Computed values

Al(CH3)3 adsorbed on Rh(111) precovered with 1.9 acac per nm², 1.57 nm² cell, acac: acetylacetonate by r²SCAN+rVV10//rev-vdW-DF2 (remark: the same calculation in rev-vdW-DF2 missed its lab check on clean surfaces; an adsorbed state may be short-lived; the slab's lower magnetic state isn't used) -> adsorption energy ΔE_ads (exothermic negative) -2.29 eV
CH3OH on Cl-precovered Mo(110) (8.9 Cl/nm²), 1.12 nm² cell by optB88-vdW//rev-vdW-DF2 (remark: the same calculation in rev-vdW-DF2 missed its lab check on clean surfaces) -> adsorption energy ΔE_ads (exothermic negative) -0.26 eV
H2Se adsorbed on the clean C54 TiSi2(001) surface, coverage 0.64 per nm², intact by optB88-vdW (remark: not checked against measurements; the thin slab distorts; the surface is metastable, as it has a lower form; at best metastable, as a reacted form is lower in r2SCAN+rVV10) -> adsorbate binding energy E_b (more negative = stronger binding) -0.95 eV
C2H6 on fluorinated cubic bixbyite Y2O3(111) with F_br at 3.1 nm⁻², coverage 0.52 per nm², intact by r²SCAN+rVV10 (remark: not checked against measurements) -> adsorbate binding energy E_b (more negative = stronger binding) -0.47 eV
(CH3)3CNH2 on the dmpd-covered Ru(0001) surface (1.3 dmpd nm⁻²), 1.59 nm² cell, dmpd: 2,4-dimethylpentadienyl by RPBE//rev-vdW-DF2 (remark: the same calculation in rev-vdW-DF2 missed its lab check on clean surfaces) -> adsorption energy ΔE_ads (exothermic negative) -0.05 eV
ZrCl4 on fluorinated α-Al2O3(1-102) with 8.2 nm⁻² terminal F and 8.2 nm⁻² bridging F, coverage 0.82 per nm², intact by ωB97M-V//r²SCAN+rVV10 (remark: not checked against measurements; partly dissociated, with a bond stretched by over 18%; the surface is metastable, as it has a lower form; a bond of the surface opens) -> adsorbate binding energy E_b (more negative = stronger binding) -1.98 eV
SiH(CH3)3/Pt(111) by optB88-vdW//rev-vdW-DF2 (remark: the same calculation in rev-vdW-DF2 missed its lab check) -> adsorption energy ΔE_ads (exothermic negative) -0.63 eV, ΔE_f (vs. CH4(g), SiH4(g), H2(g)) 0.05 eV
O2 on TiN(111) capped by 1 ML F in the N lattice sites of the next layer, coverage 1.08 per nm², intact by rev-vdW-DF2 (remark: not checked against measurements; an idealized termination; a bond of the surface opens) -> adsorbate binding energy E_b (more negative = stronger binding) -2.06 eV
atomic Cl adsorbed on Ni/Si-terminated NiSi(111) precovered with 1.9 dmap per nm², 1.54 nm² cell, dmap: 1-dimethylamino-2-propoxide by RPBE//rev-vdW-DF2 (remark: the same calculation in rev-vdW-DF2 missed its lab check on clean surfaces; the layer has a lower arrangement that the search missed) -> adsorption energy ΔE_ads (exothermic negative) -3.26 eV
Si2H6 adsorbed on Nb-precovered (16.9 nm⁻²) Si-terminated NbSi2(10-12), 1.53 nm² cell by RPBE//rev-vdW-DF2 (remark: the same calculation in rev-vdW-DF2 missed its lab check on clean surfaces; the surface itself rearranges; the layer rearranges into a lower form than its reference; an adsorbed state may be short-lived; it may split as it lands; the layer has a lower arrangement that the search missed; the layer is metastable) -> adsorption energy ΔE_ads (exothermic negative) -2.04 eV
adsorbed RuF5 on the aluminum-terminated (100) surface of RuAl already bearing 2.8 CH3CH(CH2)CH3 per square nanometer, 1.07 nm² cell by r²SCAN+rVV10//rev-vdW-DF2 (remark: the same calculation in rev-vdW-DF2 missed its lab check on clean surfaces; it may split as it lands) -> adsorption energy ΔE_ads (exothermic negative) -8.92 eV, adsorption energy penalty vs. the clean surface (positive = weaker binding) 0.29 eV
atomic F adsorbed on Al/Cu-terminated θ-CuAl2(101) by r²SCAN+rVV10//rev-vdW-DF2 (remark: the same calculation in rev-vdW-DF2 missed its lab check) -> adsorption energy ΔE_ads (exothermic negative) -5.37 eV, formation energy w.r.t. HF(g) + H2(g) -1.70 eV